Simulation summary

Compound  Space group  Method  VB1–VB2 splitting [eV]
Cl2 O7 Sm2 Ta2  C2/m, no. 12  r²SCAN  0.07
K1 P2 Rb1 Zn2  P-3m1, no. 164  r2SCAN+rVV10  0.00
F8 Sr2 Zr1  I-42m, no. 121  r²SCAN  0.00
As2 Ca3 O8  C2/m, no. 12  r²SCAN  0.03
Ga1 O6 Sr2 V1  Fm-3m, no. 225  r²SCAN  0.00
B11 Li6 O22 Rb5  C2, no. 5  r²SCAN  0.22
Ag1 Ga1 Se4 Si1  I-4, no. 82  r2SCAN+rVV10  0.27
C8H8ClNO2  P21  r2SCAN+rVV10  0.00
CsScSnF6  P3  r²SCAN  1.94
C14H15N3O4S  P-1  r2SCAN+rVV10  0.06
At1 Br2 La1  P21/m, no. 11  r2SCAN+rVV10  0.13
C10H12Ag2N2O6S8  P21/c, no. 14  r2SCAN+rVV10  0.00
C13H13AgN4O4S  P-1, no. 2  r2SCAN+rVV10  0.07
C2 N2 S2 Sr1  C2/c, no. 15  r²SCAN  0.00
Al1 Cs1 F6 K2  P21/c, no. 14  r²SCAN  0.00
Cl1 K1 Pb1 S1  R3m, no. 160  r2SCAN+rVV10  0.76